When Mg2SSe (P-4m2) (uniaxial ε_[001] = +2.4%, ε_⊥ = 0) is calculated with DFT-LDA, the ΔE vs. the undeformed cell is 2.725 meV/atom and the uniaxial stress σ (positive in tension) is 1.597 GPa. When ZnGa4P4S (R3m) (biaxially strained by +0.5% in the (11-20) plane) is calculated with MACE-MPA-0 (machine-learned potential), the ΔE vs. the undeformed cell is 0.479 meV/atom and the average in-plane stress (σ_xx + σ_yy)/2 (tensile > 0) is 0.731 GPa. We ran DFT-LDA on Mg3ZnO4 (Cmmm) (-1% biaxial strain in the (001) plane) and found that its ΔE vs. the undeformed cell is 2.287 meV/atom and its average in-plane stress (σ_xx + σ_yy)/2 (tensile > 0) is -3.992 GPa. When Tl3TeBr (C2/m) ((100) in-plane biaxial strain of +3%, no out-of-plane cell relaxation) is calculated with SevenNet-l3i5 (machine-learned potential), the ΔE vs. the undeformed cell is 7.073 meV/atom and the average in-plane stress (σ_xx + σ_yy)/2 (tensile > 0) is 0.875 GPa. When AgCu5 (P4/mmm) (ε_[110] = -1.5%, uniaxial) is calculated with r2SCAN meta-GGA (remark: doubtful: the k-mesh, or the interpolation on it, may be too coarse), the ΔE vs. the undeformed cell is 0.878 meV/atom and the uniaxial stress σ (positive in tension) is -0.511 GPa. When TlSbF4 (C2) (biaxially strained by +2% in the (001) plane) is calculated with DFT (PBEsol), the ΔE vs. the undeformed cell is 0.928 meV/atom and the average in-plane stress (σ_xx + σ_yy)/2 (tensile > 0) is 0.368 GPa. When Be2Zn3CdSe2Te4 (C2) (ε_[100] = -1%, uniaxial) is calculated with r2SCAN meta-GGA, the ΔE vs. the undeformed cell is 0.400 meV/atom and the uniaxial stress σ (positive in tension) is -0.498 GPa. We ran PET-OMAD-S (machine-learned potential) on CuBS2 (I-42d) (+0.75% biaxial strain in the (100) plane) and found that its ΔE vs. the undeformed cell is 0.834 meV/atom and its average in-plane stress (σ_xx + σ_yy)/2 (tensile > 0) is 1.291 GPa. When Cd2Zn3Te5 (I-4m2) (strained +1.2% in shear between [100] and [001]) is calculated with r2SCAN meta-GGA, the ΔE vs. the undeformed cell is 0.362 meV/atom and the shear stress component is 0.311 GPa. When LaYMo2N6 (Pm) (ε_[001] = +2.4%, uniaxial) is calculated with r2SCAN meta-GGA, the ΔE vs. the undeformed cell is 3.037 meV/atom and the uniaxial stress σ (positive in tension) is 2.506 GPa. We ran r2SCAN meta-GGA on Hg2Zn3S2Te3 (Imm2) (ε_[100] = +1%, uniaxial) and found that its ΔE vs. the undeformed cell is 0.499 meV/atom and its uniaxial stress σ (positive in tension) is 0.587 GPa. When Cd2Zn3S3Se2 (Imm2) ((010) in-plane biaxial strain of +3%, no out-of-plane cell relaxation) is calculated with r2SCAN meta-GGA (remark: doubtful: two programs disagree under PBEsol), the ΔE vs. the undeformed cell is 18.53 meV/atom. When Sn2PtS3Se3 (P3m1) (ε_[0001] = -2.4%, uniaxial) is calculated with rVV10, the ΔE vs. the undeformed cell is 1.080 meV/atom and the uniaxial stress σ (positive in tension) is -0.647 GPa. We ran r2SCAN meta-GGA on ε-FeSi ((001) in-plane biaxial strain of +3%, no out-of-plane cell relaxation) and found that its ΔE vs. the undeformed cell is 31.50 meV/atom and its average in-plane stress (σ_xx + σ_yy)/2 (tensile > 0) is 14.68 GPa. We ran Stillinger-Weber (force field) on 8H-ZnS (P63mc) (biaxially strained by +1.6% in the (11-20) plane) and found that its ΔE vs. the undeformed cell is 3.013 meV/atom and its average in-plane stress (σ_xx + σ_yy)/2 (tensile > 0) is 1.500 GPa. When CsCl2 (I4/mmm) (uniaxial ε_[100] = -1.5%, ε_⊥ = 0) is calculated with r2SCAN meta-GGA, the ΔE vs. the undeformed cell is 0.512 meV/atom and the uniaxial stress σ (positive in tension) is -0.273 GPa. We ran DFT (PBEsol) on MgZn3S3Se (Amm2) (biaxially strained by -1% in the (001) plane) and found that its ΔE vs. the undeformed cell is 1.004 meV/atom and its average in-plane stress (σ_xx + σ_yy)/2 (tensile > 0) is -0.781 GPa. When rock-salt AlN (biaxially strained by -1.2% in the (001) plane) is calculated with DFT (PBEsol), the ΔE vs. the undeformed cell is 3.999 meV/atom and the average in-plane stress (σ_xx + σ_yy)/2 (tensile > 0) is -6.473 GPa. We ran CHGNet 0.3.0 (machine-learned potential) on NaCl-type LaO ((001) in-plane biaxial strain of +3%, no out-of-plane cell relaxation) and found that its ΔE vs. the undeformed cell is 30.83 meV/atom and its average in-plane stress (σ_xx + σ_yy)/2 (tensile > 0) is 8.625 GPa. We ran Stillinger-Weber (force field) on cadmoselite (CdSe) (biaxially strained by +0.8% in the (11-20) plane) and found that its ΔE vs. the undeformed cell is 1.185 meV/atom and its average in-plane stress (σ_xx + σ_yy)/2 (tensile > 0) is 0.850 GPa. We ran r²SCAN+D3(BJ) on HfTi2Te6 (P-31m) ((0001) in-plane biaxial strain of -3%, no out-of-plane cell relaxation) (remark: doubtful: two programs disagree under rVV10) and found that its ΔE vs. the undeformed cell is 17.78 meV/atom. When periclase (MgO) (strained +3% in shear between [001] and [110]) is calculated with PET-MAD-S 1.6 (machine-learned potential), the ΔE vs. the undeformed cell is 4.119 meV/atom and the shear stress component is 4.732 GPa. When Rb2KTlI4 (P2/m) (ε_[100] = -1.2%, uniaxial) is calculated with PET-MAD-S 1.6 (machine-learned potential), the ΔE vs. the undeformed cell is 0.221 meV/atom and the uniaxial stress σ (positive in tension) is -0.123 GPa. We ran PET-MAD-S 1.6+D3(BJ) (machine-learned potential) on PtCl3I (C2/m) (biaxially strained by +2.4% in the (001) plane) (remark: doubtful) and found that its ΔE vs. the undeformed cell is 4.403 meV/atom and its average in-plane stress (σ_xx + σ_yy)/2 (tensile > 0) is 1.179 GPa.